Calculated properties

Be on Ga's site next to Fe on Ga's site in beta-Ga2O3 (C2/m) (charge +1, at a 4-fold site of Ga and a 6-fold site of Ga, C1 symmetry, local vibrational mode: the 2nd highest of 2) was studied in HSE06 at r2SCAN's lattice (remark: its lab check passed, but had no case like this; may lie within the host's longitudinal optical band), where its harm. freq. equals 877 cm-1.
Within rev-vdW-DF2, the band of the umbrella of CH3 bonded to N (4 modes per cell) at the reacting site after the step Hf-O-H* + SiH(NMe2)3 → Hf-O-SiH(NMe2)2* + HNMe2 (earlier: HfCl4 binds at O-H and loses Cl as HCl, then H2O replaces the grafted group's Cl with OH, releasing HCl (three times)) on OH-terminated α-cristobalite SiO2(101) with 4.9 single Si-OH groups per nm² (1.6 nm² supercell) (remark: such values missed their lab check in r2SCAN+rVV10; the product may have lower forms) is found to have an intensity-weighted band centre (harmonic) of 1403 cm-1.
Within PBEsol at r2SCAN's lattice, a Si–W defect pair (Si_Hf–W_Hf) in m-HfO2 (charge 0, C1 symmetry, local vibrational mode: the 2nd highest of 2, mainly a stretch of O-Si) (remark: its lab check passed, but had no case like this; may lie within the host's longitudinal optical band) is found to have a harm. freq. of 816 cm-1.
The band of the bend of CH bonded to two C and Ru (mixed with the C-C stretch of CH bonded to two C and Ru; the highest in wavenumber of 4 such; one mode per cell) at the reacting site after the step N-H* + Ru(EtCp)(dmpd) → N-Ru(EtCp)* + Hdmpd (dmpd = 2,4-dimethylpentadienyl) on β-Si3N4(0001) with 6.0 NH2/nm² and 6.0 NH/nm² (1.5 nm² supercell) was studied in r2SCAN+rVV10 (remark: such values missed their lab check in r2SCAN+rVV10; the product may have lower forms), where its harm. freq. equals 1412 cm-1.
The band of the rock of CH3 bonded to Si (mixed with the bend of OH bonded to two Al; the highest in wavenumber of 3 such; 3 modes per cell) at the reacting site before the step O-SiMe3* + AlMe3 → O-AlMe2* + SiMe4 (earlier: SiMe3(NMe2) binds at O-H and loses NMe2 as HNMe2) on hydroxylated α-Al2O3(0001) slab bearing 15.3 bridging OH per square nanometer of surface (1.4 nm² supercell) was studied in r2SCAN+rVV10 (remark: such values missed their lab check in r2SCAN+rVV10), where its intensity-weighted band centre (harmonic) equals 841 cm-1 and its harmonic wavenumber ν̃ of the deuterated analogue (D instead of H) equals 711 cm-1.
The band of the antisymmetric Si-H stretch of SiH3 bonded to C (mixed with the antisymmetric Si-H stretch of SiH3 bonded to Si; one mode per cell) at the reacting site after the step Si2H6(g) → SiH3* + SiH3* (at the two atoms of one dimer (bare Si and bare C)) on Si(001)-(2×1) surface terminated with hydrogen except at the reaction site (2.4 nm² supercell) was studied in r2SCAN+rVV10 (remark: the product may have lower forms), where its harm. freq. equals 2218 cm-1, its Morse-corrected vibrational frequency equals 2141 cm-1 and its harmonic wavenumber ν̃ of the deuterated analogue (D instead of H) equals 1602 cm-1.
Within rev-vdW-DF2, the band of the scissor of CH2 bonded to C and Zn (one mode per cell) at the reacting site after the step ZnEt2 → ZnEt* + Et* on bare Ru(0001) (1.0 nm² cell) (remark: such values missed their lab check in r2SCAN+rVV10; the product may have lower forms) is found to have a harm. freq. of 1396 cm-1.
The band of the O-H stretch of hydrogen-bonded OH bonded to two Zn (the higher in wavenumber of 2 such; one mode per cell) at the reacting site after the step O-MoO2Cl* + H2O → O-MoO2(OH)* + HCl (earlier: MoO2Cl2 binds at O-H and loses Cl as HCl) on amorphous InGaZnO4 surface carrying 6.9 × 10¹⁴ OH/cm² (1.2 nm² supercell) was studied in rev-vdW-DF2 (remark: such values missed their lab check in r2SCAN+rVV10; one small patch, and a learned potential made the glass; the product may have lower forms), where its harm. freq. equals 3607 cm-1.
A Be–H defect pair (Be_B–H_i) in cubic BAs (No. 216) (charge 0, Cs symmetry, local vibrational mode: the 2nd highest of 5, mainly a stretch of As-H) was studied in PBEsol at r2SCAN's lattice, where its vibrational wavenumber in the harmonic approximation using a cell with 64 sites and a single k point equals 1114 cm-1.
Within r²SCAN, B on Ga's site next to Mn on Ga's site in wurtzite GaN (P63mc) (charge +1, C1 symmetry, local vibrational mode: the 2nd highest of 10) (remark: may lie within the host's longitudinal optical band) is found to have a harm. freq. of 757 cm-1 and a harmonic LVM frequency for ¹⁰B instead of ¹¹B at the defect B site of 771 cm-1.